Computed values

Calculations on SrMn2O(PO4)2 [C2, monoclinic] with r²SCAN+U yield a B_0 of 71 GPa. Calculations on Ba2ZnIn7 [P-4m2, tetragonal] with r²SCAN+rVV10 yield a width of the spectral range with hyperbolic behavior of 0.00 eV, a C* (CIE L*C*h) of 3, a CIE 1976 lightness (L*) of 82, an a* value of 0.00, a colour coordinate b* of -3 and a lowest plasma energy E_p over electric-field directions of 2.52 eV. Calculations on Gd3AuO6 [P-1, triclinic] with Boltzmann equation in r²SCAN (remark: without scattering by spins) yield a lattice thermal conductivity anisotropy ratio κ_max/κ_min at room temperature (BTE, r2SCAN) of 1.48, a lowest directional κ_L at room temperature (r2SCAN, phonon BTE) of 5.25 W/(m K) and an orientationally averaged κ_lat at room temperature from r2SCAN of 6.65 W/(m K). Calculations on the (001) surface of Ba5Nb2O9(O2) [C2/c, monoclinic] with r2SCAN (remark: may be polar) yield a surface energy γ of 1.12 J/m². With r2SCAN, we obtain for Li2BaMg(PO4)2 [P-3, trigonal] a ρ of 3.91 g/cm³, a signed distance to the hull of all other phases (positive above) of 0 meV/atom and a cohesive energy per atom of 5.44 eV per atom. With HSE06, we obtain for InSb (remark: without spin-orbit coupling) a calculated bandgap of 0.26 eV. When it is measured, the band gap is 0.18 eV (cubic, 300 K). Calculations on AgAlTe2 [I-42d, tetragonal] with PBEsol, with HSE06's band energies yield a relative contribution of acoustic phonons to the resistivity for conduction electrons, to the nearest 5 per cent of 5 %, an electron momentum relaxation time of 100 fs, a μ_n from full matrix elements, maximum over axes of 1300 cm² V⁻¹ s⁻¹, an n-type Seebeck coefficient magnitude predicted by that model for 10¹⁸ carriers/cm³ of 220 μV/K, an n-type density-of-states effective mass from HSE06 bands of 0.14 m_0 and an acoustic-phonon contribution to the hole resistivity, to the nearest 5% of 5 %. With r²SCAN+rVV10, we obtain for 2H-GaP(21-30) surface a surface energy γ of 0.96 J/m². Experiment gives GaP (F-43m) a surface energy of 2.6 J/m² (single crystal, (100) face, indentation bend fracture). Calculations on La4SnBi2 [I-42d, tetragonal] (pair: Bi Sn) with PET-OMATPES scaled to r²SCAN+rVV10, in a cluster expansion on structures that the potential relaxed and DFT didn't yield an order–disorder temperature T_OD from a cluster expansion fitted to ML-potential energies and scaled to DFT of 90 K, a complete disordering temperature (MLIP-based cluster expansion, scaled to DFT) of 90 K, a proportion of anti-site defects at 1000 K (MLIP-based CE, DFT-scaled) of 66.7 % and a chemical ordering energy from a cluster expansion fitted to a machine-learning potential and rescaled to DFT of 2 meV/atom. With Meep, on r²SCAN, we obtain for HfIn [R-3m, rhombohedral] a WGP extinction ratio at 365 nm of 29.1 dB and a transmittance of the wire-grid polariser at a wavelength of 365 nm of 69 %. Calculations on chalcopyrite CuAlSe2 [I-42d, tetragonal] (temperature: 300, carriers: holes, doping: 19) with r2SCAN yield an AMSET p-type PF_best/PF_worst at room temperature and the optimal doping for the best axis of 1.1, a figure of merit zT at room temperature and optimal hole doping, using an assumed value of κ_l of 0.26, a deformation potential E_def of the valence band of 0.9 eV, an electronic dielectric constant supplied to AMSET of 7.0 and a static dielectric constant ε_s (AMSET input) of 8.9. Calculations on GaO [Imm2] with r²SCAN+rVV10 yield a volume of 15.1 Å³ per atom. With r2SCAN, we obtain for La4Mg3Al [R-3m, rhombohedral] a redness minus yellowness (a* − b*) of -2.0. With Boltzmann equation in r²SCAN, we obtain for Sc2O3 [R-3c] (temperature: 300) a lattice thermal conductivity (κ_xx + κ_yy + κ_zz)/3 at room temperature (r2SCAN, BTE) of 15.78 W/(m K), a minimum over directions of the r2SCAN lattice thermal conductivity (LTC) at room temperature of 15.71 W/(m K), a lattice thermal conductivity anisotropy ratio κ_max/κ_min at room temperature (BTE, r2SCAN) of 1.01, an average frequency-normalised phonon linewidth at room temperature (Boltzmann transport, r2SCAN) of 1.38 % and an off-diagonal share of the lattice thermal conductivity at room temperature from r2SCAN Boltzmann transport of 2.99 %. Experimentally, Sc2O3 (bixbyite, Ia-3) has a thermal conductivity of 17 W/(m K) (298 K). Calculations on Mn2FeAl4 [C2/m, monoclinic] with r2SCAN yield a volume of 13.7 Å³ per atom. With HSE06 with spin-orbit coupling where it matters, at 300 K, we obtain for langasite-type Ba3Ga3TaSi2O14 (carriers: holes) a hole density-of-states effective mass (HSE06) of 7.27 m_0.